Relaxed structures from a DFT study of interstitial Fe in InAl3As4 (P-43m)

They can include metastable forms and reference structures, such as a clean host or a free molecule. Learned potentials proposed many of the starting structures, and made any amorphous part.

A periodic cell (Al18As24FeIn6, charge -1, net moment 3 μB), relaxed in HSE06 with forces of up to 0.14 eV/Å left:
49
Lattice="-5.7807 -5.7807 5.7807 -5.7807 5.7807 5.7807 -5.7807 0 -11.5614" pbc="T T T"
Al -8.68 -0.021 -8.657
As -10.006 -1.564 -7.254
As -7.309 1.487 -7.276
In -5.654 -0.004 -5.917
In -11.518 -0.021 -5.802
Al -8.68 2.872 -5.778
Al -8.582 -2.956 -5.726
As -10.221 -4.303 -4.29
As -7.236 -1.338 -4.325
As -10.076 1.516 -4.273
Fe -8.318 -3.228 -3.256
Al -11.641 -2.878 -2.896
Al -14.432 0.02 -2.905
Al -8.663 0.037 -2.898
Al -2.916 -0.017 -2.886
Al -11.563 2.916 -2.905
Al -5.79 2.874 -2.884
As -10.007 -1.566 -1.553
As -4.306 -1.565 -1.555
As -9.957 4.268 -1.606
As -13.022 1.483 -1.526
As -7.287 1.512 -1.485
As -7.285 -4.305 -1.337
In -11.533 -0.045 -0.017
In -5.76 -0.024 -0.04
Al -8.658 2.914 -0.002
Al -8.669 -2.875 0.088
As -10.078 -4.294 1.522
As -13.041 -1.549 1.474
As -7.249 -1.485 1.531
As -1.526 -1.511 1.489
As -10.032 1.488 1.47
As -4.276 1.473 1.5
As -7.28 4.275 1.521
Al -14.352 0.053 2.79
Al -11.629 2.817 2.811
Al -5.765 -2.902 2.912
Al -8.652 0.02 2.876
Al -5.784 2.848 2.877
As -10.011 -1.537 4.239
As -7.294 -4.291 4.261
As -7.277 1.491 4.289
In -5.803 5.69 5.69
Al -8.667 -2.93 5.783
In -11.474 -0.085 5.802
Al -8.687 2.876 5.761
As -7.304 -1.484 7.25
As -10.055 1.508 7.289
As -10.021 -1.54 10.004

A periodic cell (Al18As24FeIn6, charge +4, net moment 2 μB), relaxed in HSE06 with forces of up to 0.13 eV/Å left:
49
Lattice="-5.7807 -5.7807 5.7807 -5.7807 5.7807 5.7807 -5.7807 0 -11.5614" pbc="T T T"
As -7.35 1.511 -7.281
In -5.724 0.09 -5.858
Al -8.686 -2.864 -5.842
In -11.555 -0.011 -5.773
Al -8.695 2.92 -5.785
As -10.126 -4.329 -4.307
As -7.251 -1.47 -4.281
As -10.092 1.559 -4.29
Al -11.667 -2.869 -2.899
Fe -8.754 -2.902 -2.875
Al -2.895 0.019 -2.861
Al -8.679 0.09 -2.91
Al -11.596 2.907 -2.89
As -15.826 -1.481 -1.513
As -4.273 -1.463 -1.467
As -10.124 -1.447 -1.458
As -13.074 1.511 -1.505
As -7.29 1.54 -1.482
As -10.086 4.242 -1.475
As -7.25 -4.314 -1.443
In -5.803 -0.007 0.014
Al -8.668 2.902 0.021
Al -8.667 -2.886 0.08
In -11.638 0.103 0.109
As -10.078 -4.277 1.535
As -13.069 -1.524 1.512
As -7.28 -1.487 1.529
As -1.526 -1.494 1.527
As -10.022 1.51 1.547
As -4.289 1.534 1.51
As -7.322 4.286 1.539
Al -11.56 -2.88 2.907
Al -5.799 -2.902 2.902
Al -14.46 -0.083 2.919
Al -8.653 -0.024 2.927
Al -2.93 -0.013 2.877
Al -11.487 2.909 2.925
Al -5.758 2.903 2.903
As -7.305 -4.249 4.281
As -10.058 -1.515 4.28
As -4.309 -1.487 4.265
As -7.313 1.56 4.274
In -5.885 5.701 5.698
Al -8.679 -2.898 5.787
Al -8.687 2.906 5.805
In -11.465 -0.074 5.869
As -7.329 -1.462 7.262
As -10.061 1.541 7.305
Al -8.688 0.019 8.67

A periodic cell (Al18As24FeIn6, charge -2, net moment 2 μB), relaxed in HSE06:
49
Lattice="-5.7807 -5.7807 5.7807 -5.7807 5.7807 5.7807 -5.7807 0 -11.5614" pbc="T T T"
As -10.019 -1.535 -7.287
As -7.271 1.469 -7.341
Al -8.543 -2.963 -5.846
In -11.527 -0.037 -5.782
In -5.733 -0.002 -5.839
Al -8.645 2.773 -5.807
As -7.303 -1.345 -4.279
As -10.049 1.472 -4.279
As -10.184 -4.244 -4.23
Fe -7.988 -3.618 -3.605
Al -11.532 2.888 -2.952
Al -2.865 -0.031 -2.906
Al -5.754 2.766 -2.912
Al -11.545 -2.799 -2.813
Al -8.756 -0.038 -2.794
As -13.036 1.471 -1.704
As -15.78 -1.534 -1.52
As -4.288 -1.522 -1.536
As -7.275 1.471 -1.489
As -10.021 4.251 -1.538
As -7.35 -4.279 -1.373
As -10.24 -1.339 -1.324
Al -8.756 -2.804 -0.026
In -17.295 -0.017 -0.039
In -5.774 -0.034 -0.005
Al -8.62 2.887 -0.014
In -12.223 0.645 0.65
As -10.006 -4.317 1.483
As -13.013 -1.724 1.458
As -7.261 -1.533 1.508
As -9.89 1.495 1.509
As -4.265 1.486 1.484
As -7.231 4.275 1.493
Al -14.347 -0.101 2.797
Al -11.546 2.828 2.799
Al -5.753 -2.894 2.877
Al -8.596 -0.017 2.888
Al -2.878 -0.03 2.86
Al -5.753 2.879 2.887
As -10.035 -1.546 4.222
As -7.26 -4.298 4.251
As -7.244 1.493 4.293
In -11.524 -0.031 5.723
Al -8.667 2.898 5.748
Al -8.657 -2.916 5.751
As -7.291 -1.532 7.244
As -10.06 1.499 7.24
As -7.268 4.278 7.233
Al -8.669 -0.023 8.583

A periodic cell (Al18As24FeIn6, charge -4), relaxed in HSE06 with forces of up to 0.16 eV/Å left:
49
Lattice="-5.7807 -5.7807 5.7807 -5.7807 5.7807 5.7807 -5.7807 0 -11.5614" pbc="T T T"
Al -8.599 0.064 -8.627
As -7.383 1.702 -7.192
In -5.808 0.065 -5.888
Al -8.665 -2.801 -5.789
Al -8.669 3.741 -5.796
In -11.527 0.062 -5.68
As -9.958 1.704 -4.377
As -7.262 -1.428 -4.278
As -10.078 -4.047 -4.248
As -13.107 -1.387 -4.14
Al -2.793 -0.056 -2.863
Al -8.745 0.062 -2.947
Al -11.521 2.962 -2.948
Al -11.602 -2.82 -2.841
Al -5.531 2.627 -2.664
Al -14.535 -0.123 -2.414
As -10.016 4.393 -1.648
As -4.244 -1.591 -1.539
As -10.094 -1.432 -1.457
As -13.032 1.714 -1.54
As -7.293 1.402 -1.442
Al -8.662 -2.925 -0.068
In -17.018 -0.123 -0.06
Al -8.79 2.886 -0.113
In -5.779 -0.148 -0.008
Fe -14.451 0.456 0
In -11.865 -0.121 0.051
As -1.462 -1.427 1.449
As -10.136 1.441 1.414
As -4.272 1.402 1.432
As -7.368 4.212 1.376
As -9.941 -4.393 1.49
As -7.31 -1.586 1.533
As -12.764 -1.85 1.811
Al -14.369 -0.108 2.431
Al -6.041 2.615 2.653
Al -11.579 2.847 2.846
Al -5.762 -2.937 2.93
Al -8.767 -0.058 2.859
As -4.592 3.917 3.957
As -13.109 1.422 4.166
As -4.293 -1.429 4.267
As -7.403 1.38 4.289
As -7.202 -4.345 4.366
As -9.974 -1.571 4.398
In -11.557 0.035 5.78
Al -8.551 -2.896 5.888
Al -8.677 2.852 5.85
As -10.01 1.42 7.398

A periodic cell (Al18As24FeIn6, charge -4), relaxed in HSE06 with forces of up to 0.17 eV/Å left:
49
Lattice="-5.7807 -5.7807 5.7807 -5.7807 5.7807 5.7807 -5.7807 0 -11.5614" pbc="T T T"
Al -8.629 0.07 -8.624
As -7.398 1.692 -7.19
In -5.807 0.074 -5.891
Al -8.671 -2.834 -5.776
Al -8.676 3.686 -5.792
In -11.528 0.071 -5.683
As -9.951 1.692 -4.372
As -7.262 -1.439 -4.296
As -10.175 -4.123 -4.237
As -13.118 -1.369 -4.15
Al -11.495 2.97 -2.951
Al -2.806 -0.081 -2.877
Al -8.709 0.072 -2.947
Al -11.638 -2.805 -2.832
Al -5.518 2.64 -2.704
Al -14.578 -0.106 -2.485
As -10.007 4.403 -1.639
As -4.251 -1.588 -1.533
As -10.049 -1.451 -1.493
As -7.27 1.425 -1.452
As -12.95 1.636 -1.534
Al -8.646 -2.927 -0.068
In -17.175 -0.104 -0.087
Al -8.768 2.898 -0.122
In -5.776 -0.135 -0.012
Fe -14.456 0.453 0.002
In -11.699 -0.105 0.073
As -4.289 1.417 1.441
As -10.073 1.471 1.448
As -7.353 4.207 1.379
As -9.934 -4.402 1.476
As -7.301 -1.577 1.524
As -1.502 -1.447 1.482
As -12.724 -1.814 1.758
Al -14.336 -0.096 2.491
Al -6.048 2.624 2.685
Al -11.576 2.857 2.84
Al -5.767 -2.925 2.937
Al -8.75 -0.08 2.874
As -4.627 3.947 4
As -13.081 1.438 4.179
As -7.265 -4.317 4.333
As -4.29 -1.445 4.288
As -7.407 1.377 4.301
As -9.983 -1.579 4.394
In -11.556 0.011 5.776
Al -8.689 2.85 5.85
Al -8.568 -2.887 5.9
As -10.041 1.436 7.382

A periodic cell (Al18As24FeIn6, charge -3, net moment 1 μB), relaxed in HSE06 with forces of up to 0.20 eV/Å left:
49
Lattice="-5.7807 -5.7807 5.7807 -5.7807 5.7807 5.7807 -5.7807 0 -11.5614" pbc="T T T"
As -10.003 -1.545 -7.308
As -7.251 1.446 -7.333
Al -8.566 -3.03 -5.881
In -11.507 -0.051 -5.789
In -5.764 -0.073 -5.809
Al -8.633 2.78 -5.819
As -10.188 -4.233 -4.301
As -10.037 1.469 -4.294
As -7.346 -1.406 -4.227
Fe -7.942 -3.63 -3.623
Al -11.513 2.908 -2.984
Al -2.868 -0.026 -2.929
Al -5.746 2.778 -2.924
Al -11.535 -2.813 -2.825
Al -8.764 -0.035 -2.78
As -12.998 1.461 -1.735
As -4.261 -1.541 -1.558
As -15.772 -1.553 -1.537
As -7.253 1.471 -1.502
As -10.014 4.263 -1.544
As -7.305 -4.247 -1.363
As -10.249 -1.348 -1.324
Al -8.754 -2.805 -0.025
In -5.762 -0.052 -0.028
Al -8.578 2.908 -0.035
In -12.184 0.637 0.624
As -10.025 -4.333 1.462
As -13.031 -1.698 1.471
As -7.242 -1.555 1.502
As -9.835 1.475 1.464
As -4.256 1.465 1.467
As -7.205 4.274 1.49
Al -14.363 -0.055 2.799
Al -11.483 2.747 2.806
Al -5.733 -2.931 2.872
Al -8.578 -0.028 2.876
Al -2.862 -0.029 2.854
Al -5.74 2.84 2.873
As -7.259 -4.311 4.229
As -10.022 -1.554 4.211
As -7.227 1.473 4.284
Al -8.653 -2.954 5.733
In -11.503 -0.027 5.71
Al -8.66 2.861 5.732
As -7.284 -1.557 7.227
As -10.036 1.478 7.237
As -7.266 4.268 7.21
Al -8.644 -0.036 8.582
In -11.516 -0.034 11.49

A periodic cell (Al18As24FeIn6, charge +4, net moment 4 μB), relaxed in HSE06:
49
Lattice="-5.7807 -5.7807 5.7807 -5.7807 5.7807 5.7807 -5.7807 0 -11.5614" pbc="T T T"
As -7.311 -1.489 -10.023
As -7.353 1.503 -7.272
Al -8.698 -2.883 -5.879
In -5.704 0.099 -5.872
Al -8.705 2.906 -5.776
As -10.095 -4.285 -4.282
As -7.272 -1.479 -4.288
As -10.088 1.54 -4.28
Al -11.699 -2.881 -2.894
Fe -8.683 -2.874 -2.88
Al -2.892 0.008 -2.867
Al -8.686 0.096 -2.878
Al -11.585 2.902 -2.896
Al -5.789 2.903 -2.863
As -7.277 -4.285 -1.471
As -10.097 -1.482 -1.469
As -4.262 -1.471 -1.469
As -13.072 1.506 -1.526
As -7.284 1.539 -1.475
As -10.079 4.244 -1.483
In -5.782 -0.007 0.02
Al -8.662 2.906 0.022
Al -8.672 -2.883 0.125
In -11.661 0.101 0.107
As -13.07 -1.53 1.504
As -7.276 -1.475 1.533
As -10.018 1.505 1.518
As -4.296 1.538 1.519
As -7.313 4.296 1.53
As -10.083 -4.276 1.55
Al -5.797 -2.888 2.903
Al -14.465 -0.102 2.902
Al -8.656 -0.001 2.924
Al -2.934 -0.001 2.881
Al -11.454 2.899 2.917
Al -5.797 2.9 2.902
As -7.318 -4.229 4.278
As -10.057 -1.496 4.264
As -4.312 -1.479 4.271
As -7.298 1.539 4.289
In -5.916 5.684 5.673
Al -8.699 -2.885 5.796
In -5.803 -0.006 5.778
Al -8.674 2.898 5.795
In -11.447 -0.096 5.905
As -7.326 -1.468 7.271
As -10.054 1.552 7.312
Al -8.697 0.006 8.671
As -10.054 -1.49 10.053

A periodic cell (Al18As24FeIn6, charge -1, net moment 3 μB), relaxed in HSE06:
49
Lattice="-5.7807 -5.7807 5.7807 -5.7807 5.7807 5.7807 -5.7807 0 -11.5614" pbc="T T T"
As -7.315 1.486 -7.298
As -10.008 4.225 -7.322
As -9.994 -1.564 -7.245
In -5.665 0.049 -5.905
Al -8.656 2.85 -5.764
Al -8.581 -2.98 -5.722
As -10.235 -4.317 -4.32
As -7.242 -1.328 -4.318
As -10.095 1.514 -4.288
Fe -8.325 -3.249 -3.25
Al -11.616 -2.897 -2.895
Al -2.898 -0.025 -2.868
Al -8.658 0.092 -2.903
Al -11.555 2.899 -2.892
Al -5.799 2.853 -2.903
As -4.317 -1.567 -1.566
As -10.003 -1.539 -1.557
As -9.968 4.29 -1.594
As -13.055 1.484 -1.545
As -7.274 1.513 -1.465
As -7.249 -4.313 -1.333
In -11.533 0.022 -0.024
In -5.751 -0.045 -0.025
Al -8.677 2.896 -0.008
Al -8.663 -2.891 0.06
As -10.053 -4.29 1.524
As -13.021 -1.536 1.459
As -7.264 -1.489 1.526
As -10.015 1.483 1.502
As -4.278 1.491 1.49
As -7.299 4.263 1.521
Al -14.35 0.064 2.784
Al -11.626 2.799 2.801
Al -5.764 -2.869 2.91
Al -8.63 0.005 2.908
Al -2.92 -0.029 2.883
Al -5.781 2.88 2.878
As -10.02 -1.552 4.231
As -7.284 -4.282 4.262
As -7.269 1.51 4.297
In -5.828 5.653 5.677
Al -8.658 -2.898 5.782
In -11.467 -0.122 5.824
In -5.756 -0.042 5.751
Al -8.694 2.906 5.762
As -7.296 -1.488 7.27
As -10.065 1.514 7.282
As -7.31 4.256 7.287
Al -8.682 0.004 8.639

A periodic cell (Al18As24FeIn6, charge +3, net moment 5 μB), relaxed in DD-RSH-CAM:
49
Lattice="-5.7807 -5.7807 5.7807 -5.7807 5.7807 5.7807 -5.7807 0 -11.5614" pbc="T T T"
As -7.304 -1.509 -10.031
As -7.344 1.489 -7.276
Al -8.68 -2.89 -5.899
In -5.678 0.104 -5.887
Al -8.704 2.89 -5.78
As -10.098 -4.311 -4.308
As -7.246 -1.473 -4.314
As -10.083 1.504 -4.299
Al -11.694 -2.89 -2.896
Fe -8.67 -2.884 -2.892
Al -2.874 -0.003 -2.871
Al -8.674 0.115 -2.889
Al -11.564 2.889 -2.918
Al -5.785 2.889 -2.863
As -13.063 1.493 -1.553
As -7.251 -4.311 -1.469
As -10.1 -1.476 -1.466
As -4.252 -1.492 -1.483
As -7.264 1.505 -1.48
As -10.064 4.225 -1.498
In -5.762 -0.002 0.011
Al -8.642 2.892 0.002
Al -8.667 -2.889 0.12
In -11.663 0.104 0.102
As -13.061 -1.552 1.496
As -7.265 -1.487 1.519
As -10.001 1.491 1.498
As -4.284 1.514 1.506
As -7.306 4.273 1.521
As -10.066 -4.288 1.554
Al -5.784 -2.894 2.889
Al -14.454 -0.109 2.89
Al -8.643 -0.002 2.912
Al -2.923 -0.001 2.868
Al -11.434 2.89 2.896
Al -5.784 2.881 2.889
As -10.039 -1.515 4.247
As -7.301 -4.24 4.271
As -4.299 -1.491 4.259
As -7.283 1.515 4.274
In -5.901 5.666 5.66
Al -8.692 -2.898 5.789
In -5.799 -0.001 5.762
Al -8.653 2.884 5.775
In -11.438 -0.115 5.894
As -7.31 -1.488 7.26
As -10.046 1.541 7.292
Al -8.691 -0.003 8.65
As -10.037 -1.514 10.036

A periodic cell (Al18As24FeIn6, charge +1, net moment 3 μB), relaxed in DD-RSH-CAM with forces of up to 0.18 eV/Å left:
49
Lattice="-5.7807 -5.7807 5.7807 -5.7807 5.7807 5.7807 -5.7807 0 -11.5614" pbc="T T T"
As -7.32 1.509 -7.284
In -5.653 0.094 -5.888
Al -8.693 -2.867 -5.819
Al -8.697 2.883 -5.771
As -7.26 -1.35 -4.407
As -10.11 -4.288 -4.284
As -10.106 1.522 -4.281
Fe -8.339 -2.92 -2.951
Al -11.629 -2.882 -2.897
Al -2.895 -0.006 -2.879
Al -8.693 0.067 -2.913
Al -11.609 2.889 -2.899
Al -5.815 2.888 -2.874
As -10.078 -1.499 -1.503
As -4.29 -1.513 -1.509
As -13.087 1.501 -1.5
As -7.298 1.501 -1.488
As -10.056 4.226 -1.531
In -11.593 0.026 0.03
In -5.777 -0.003 -0.002
Al -8.668 2.89 0.009
Al -8.674 -2.897 0.051
As -10.058 -4.256 1.548
As -13.076 -1.521 1.495
As -7.29 -1.491 1.503
As -1.535 -1.495 1.513
As -10.055 1.507 1.507
As -4.292 1.51 1.507
As -7.298 4.27 1.521
Al -5.809 -2.886 2.891
Al -14.453 -0.05 2.901
Al -8.671 0.006 2.893
Al -2.92 0.005 2.89
Al -11.556 2.881 2.891
Al -5.8 2.875 2.897
As -10.031 -1.542 4.245
As -7.297 -4.274 4.279
As -4.307 -1.5 4.26
As -7.302 1.504 4.282
As -4.272 4.257 4.262
As -13.034 1.366 4.413
In -5.817 5.724 5.734
Al -8.676 -2.905 5.79
In -5.799 -0.005 5.774
Al -8.679 2.893 5.775
In -11.426 -0.106 5.875
As -7.315 -1.489 7.279
As -10.046 1.536 7.314
Al -8.685 0.004 8.679

A periodic cell (Al18As24FeIn6, net moment 2 μB), relaxed in DD-RSH-CAM:
49
Lattice="-5.7807 -5.7807 5.7807 -5.7807 5.7807 5.7807 -5.7807 0 -11.5614" pbc="T T T"
As -10.025 -1.533 -7.284
As -7.314 1.497 -7.298
As -10.012 4.23 -7.327
In -5.655 0.065 -5.919
Al -8.626 -2.943 -5.783
In -11.54 -0.03 -5.799
Al -8.668 2.854 -5.768
As -10.244 -4.326 -4.337
As -7.219 -1.329 -4.338
As -10.085 1.511 -4.281
Fe -8.314 -3.254 -3.26
Al -11.633 -2.888 -2.91
Al -2.892 -0.01 -2.891
Al -8.657 0.074 -2.903
Al -11.565 2.893 -2.905
Al -5.798 2.854 -2.895
As -9.991 4.253 -1.571
As -10.012 -1.549 -1.548
As -4.273 -1.534 -1.535
As -13.045 1.486 -1.527
As -7.281 1.511 -1.473
As -7.228 -4.327 -1.325
In -11.552 0.004 -0.003
In -5.763 -0.032 -0.023
Al -8.661 2.894 0.004
Al -8.649 -2.888 0.071
As -10.057 -4.282 1.518
As -13.033 -1.547 1.469
As -7.262 -1.483 1.533
As -10.029 1.487 1.495
As -4.277 1.486 1.484
As -7.285 4.259 1.526
Al -14.381 0.01 2.816
Al -11.562 2.838 2.848
Al -5.773 -2.887 2.897
Al -8.643 0.011 2.9
Al -2.905 -0.012 2.876
Al -5.776 2.859 2.881
As -10.022 -1.548 4.233
As -7.287 -4.284 4.259
As -7.27 1.498 4.293
In -5.841 5.653 5.665
Al -8.662 -2.91 5.776
In -11.451 -0.123 5.841
Al -8.681 2.882 5.769
As -7.311 -1.485 7.26
As -10.056 1.509 7.292
As -7.31 4.259 7.281
Al -8.667 0.01 8.654

A periodic cell (Al18As24FeIn6, charge -1, net moment 1 μB), relaxed in DD-RSH-CAM:
49
Lattice="-5.7807 -5.7807 5.7807 -5.7807 5.7807 5.7807 -5.7807 0 -11.5614" pbc="T T T"
As -10.023 -1.535 -7.292
As -7.312 1.495 -7.293
As -10.012 4.231 -7.327
In -5.653 0.045 -5.921
Al -8.629 -2.929 -5.781
In -11.531 -0.024 -5.803
Al -8.673 2.859 -5.769
As -10.239 -4.328 -4.323
As -7.22 -1.329 -4.338
As -10.086 1.509 -4.277
Fe -8.303 -3.244 -3.263
Al -11.644 -2.88 -2.912
Al -14.439 0.017 -2.897
Al -2.9 -0.003 -2.902
Al -8.658 0.055 -2.902
Al -11.569 2.899 -2.905
Al -5.798 2.862 -2.892
As -10.006 -1.56 -1.556
As -9.988 4.252 -1.575
As -4.266 -1.536 -1.539
As -13.04 1.489 -1.517
As -7.285 1.512 -1.474
As -7.242 -4.331 -1.325
In -11.542 -0.023 -0.011
In -5.764 -0.029 -0.033
Al -8.662 2.899 0.008
Al -8.648 -2.876 0.081
As -10.063 -4.279 1.513
As -13.036 -1.544 1.469
As -7.259 -1.478 1.535
As -10.034 1.485 1.493
As -4.282 1.485 1.486
As -7.284 4.26 1.521
Al -14.383 0 2.819
Al -11.562 2.845 2.85
Al -5.775 -2.899 2.899
Al -8.651 0.017 2.896
Al -2.899 -0.005 2.88
Al -5.78 2.849 2.882
As -10.021 -1.551 4.234
As -7.292 -4.287 4.257
As -7.276 1.5 4.294
In -5.831 5.664 5.672
Al -8.661 -2.924 5.78
In -11.452 -0.113 5.832
Al -8.683 2.872 5.772
As -7.312 -1.479 7.256
As -10.053 1.509 7.3
As -7.306 4.259 7.28

A periodic cell (Al18As24FeIn6, charge +4, net moment 2 μB), relaxed in DD-RSH-CAM:
49
Lattice="-5.7807 -5.7807 5.7807 -5.7807 5.7807 5.7807 -5.7807 0 -11.5614" pbc="T T T"
As -7.311 -1.499 -10.019
As -7.34 1.521 -7.278
In -5.709 0.091 -5.875
Al -8.695 -2.888 -5.847
Al -8.703 2.895 -5.777
As -10.138 -4.326 -4.323
As -7.233 -1.436 -4.328
As -10.077 1.537 -4.263
Al -11.66 -2.886 -2.894
Fe -8.673 -2.88 -2.878
Al -2.901 0.016 -2.884
Al -8.687 0.067 -2.878
Al -11.584 2.897 -2.887
Al -5.795 2.894 -2.871
As -4.264 -1.475 -1.483
As -13.074 1.518 -1.512
As -7.3 1.534 -1.487
As -10.07 4.249 -1.491
As -7.236 -4.33 -1.429
As -10.141 -1.443 -1.436
In -5.781 0.004 0.009
Al -8.672 2.901 0.02
Al -8.68 -2.878 0.088
In -11.657 0.088 0.108
As -10.08 -4.262 1.536
As -13.083 -1.528 1.512
As -7.296 -1.476 1.537
As -10.035 1.52 1.521
As -4.286 1.531 1.525
As -7.317 4.277 1.536
Al -5.79 -2.867 2.902
Al -14.469 -0.086 2.9
Al -8.672 0.018 2.92
Al -2.916 0.005 2.886
Al -11.489 2.901 2.915
Al -5.794 2.903 2.902
As -7.32 -4.239 4.266
As -10.058 -1.507 4.26
As -4.294 -1.475 4.28
As -7.299 1.532 4.293
In -5.897 5.692 5.683
Al -8.69 -2.875 5.781
In -5.803 -0.001 5.784
Al -8.675 2.91 5.795
In -11.463 -0.086 5.899
As -7.326 -1.479 7.291
As -10.045 1.545 7.322
Al -8.687 0.01 8.685
As -10.051 -1.503 10.053

A periodic cell (Al18As24FeIn6, charge -2, net moment 2 μB), relaxed in DD-RSH-CAM with forces of up to 0.15 eV/Å left:
49
Lattice="-5.7807 -5.7807 5.7807 -5.7807 5.7807 5.7807 -5.7807 0 -11.5614" pbc="T T T"
As -7.274 1.488 -7.343
Al -8.605 -2.953 -5.91
In -5.713 0.025 -5.863
In -11.527 -0.02 -5.769
Al -8.658 2.79 -5.808
As -10.24 -4.283 -4.292
As -7.274 -1.332 -4.279
As -10.037 1.477 -4.267
Fe -8.053 -3.538 -3.541
Al -11.532 2.896 -2.959
Al -2.873 -0.013 -2.913
Al -5.754 2.788 -2.901
Al -11.544 -2.8 -2.832
Al -8.754 -0.045 -2.793
As -13.029 1.473 -1.689
As -15.776 -1.55 -1.543
As -4.259 -1.501 -1.509
As -7.284 1.478 -1.504
As -10.032 4.231 -1.521
As -7.301 -4.283 -1.333
As -10.235 -1.352 -1.335
Al -8.748 -2.794 -0.018
In -5.783 -0.016 -0.007
Al -8.603 2.896 -0.01
In -12.196 0.63 0.636
As -10.011 -4.298 1.485
As -13.026 -1.702 1.467
As -7.261 -1.534 1.506
As -9.886 1.491 1.498
As -4.259 1.483 1.482
As -7.237 4.269 1.512
Al -14.382 -0.137 2.821
Al -11.463 2.834 2.845
Al -5.755 -2.912 2.87
Al -8.598 -0.018 2.889
Al -2.872 -0.013 2.859
Al -5.752 2.847 2.883
As -7.271 -4.288 4.236
As -10.015 -1.556 4.218
As -4.264 -1.508 4.248
As -7.245 1.484 4.287
Al -8.661 2.868 5.75
In -5.783 5.71 5.684
Al -8.655 -2.936 5.753
In -11.483 -0.069 5.759
As -7.29 -1.537 7.243
As -7.284 4.264 7.242
As -10.047 1.496 7.253
Al -8.659 -0.023 8.594

A periodic cell (Al18As24FeIn6, charge -4), relaxed in DD-RSH-CAM with forces of up to 0.16 eV/Å left:
49
Lattice="-5.7807 -5.7807 5.7807 -5.7807 5.7807 5.7807 -5.7807 0 -11.5614" pbc="T T T"
Al -8.619 0.082 -8.65
As -7.379 1.695 -7.208
In -5.814 0.085 -5.863
Al -8.672 -2.691 -5.783
Al -8.677 3.608 -5.801
In -11.542 0.078 -5.7
As -9.973 1.691 -4.359
As -10.108 -4.019 -4.301
As -7.249 -1.408 -4.248
As -13.09 -1.388 -4.138
Al -11.544 2.976 -2.956
Al -2.813 -0.041 -2.868
Al -8.718 0.088 -2.933
Al -11.595 -2.791 -2.825
Al -5.542 2.708 -2.687
Al -14.533 -0.179 -2.407
As -10.061 4.375 -1.608
As -4.244 -1.597 -1.55
As -10.025 -1.45 -1.47
As -7.28 1.448 -1.451
As -13.032 1.745 -1.484
In -17.02 -0.186 -0.098
Al -8.773 2.897 -0.091
Al -8.617 -2.928 -0.041
In -11.758 -0.143 -0.014
In -5.776 -0.143 -0.039
Fe -14.436 0.306 -0.004
As -1.484 -1.432 1.446
As -10.117 1.444 1.42
As -4.287 1.41 1.411
As -7.374 4.242 1.378
As -9.953 -4.359 1.498
As -7.283 -1.573 1.538
As -12.774 -1.721 1.821
Al -14.49 -0.131 2.513
Al -6.074 2.605 2.638
Al -5.755 -2.964 2.932
Al -8.768 -0.069 2.857
Al -11.574 2.837 2.854
As -4.583 3.842 3.922
As -4.307 -1.408 4.247
As -13.104 1.426 4.18
As -7.423 1.383 4.284
As -7.201 -4.362 4.371
As -9.954 -1.575 4.41
In -11.544 0.031 5.777
Al -8.695 2.84 5.849
Al -8.534 -2.913 5.893
As -9.997 1.41 7.405

A periodic cell (Al18As24FeIn6, charge -4, net moment 2 μB), relaxed in DD-RSH-CAM with forces of up to 0.16 eV/Å left:
49
Lattice="-5.7807 -5.7807 5.7807 -5.7807 5.7807 5.7807 -5.7807 0 -11.5614" pbc="T T T"
Al -8.644 0.008 -8.679
As -10.058 -1.464 -7.273
As -7.353 1.616 -7.274
Al -8.873 3.332 -6.096
Al -8.598 -2.767 -5.779
In -5.818 0.092 -5.806
In -11.546 0.017 -5.697
As -9.983 1.672 -4.396
As -9.987 -4.12 -4.213
As -13.106 -1.437 -4.163
As -7.235 -1.423 -4.24
Al -8.717 0.086 -2.972
Al -11.505 3.006 -2.986
Al -2.842 0.02 -2.855
Al -11.578 -2.818 -2.85
Al -14.545 -0.201 -2.438
As -10.092 4.397 -1.573
As -4.231 -1.569 -1.538
As -9.977 -1.497 -1.512
As -7.321 1.52 -1.521
As -12.944 1.684 -1.511
As -7.182 -4.247 -1.416
In -17.03 -0.244 -0.145
In -5.817 -0.098 -0.104
Al -8.796 2.917 -0.107
Al -8.629 -2.888 0.042
In -11.502 -0.03 -0.022
Fe -14.321 0.009 0.099
As -1.482 -1.442 1.427
As -4.293 1.358 1.399
As -7.447 4.279 1.369
As -10.039 -4.269 1.54
As -10.034 1.49 1.502
As -7.263 -1.519 1.558
As -13 -1.515 1.666
Al -6.191 2.513 2.518
Al -5.753 -2.945 2.934
Al -8.745 -0.078 2.928
Al -11.541 2.878 2.869
Al -11.498 -2.874 2.986
Al -14.371 0.099 2.962
As -4.75 3.881 3.707
As -7.408 1.372 4.323
As -7.192 -4.348 4.362
As -10.015 -1.574 4.402
Al -8.691 2.845 5.847
Al -8.575 -2.943 5.868
In -11.477 0.002 5.91
As -9.953 1.44 7.453
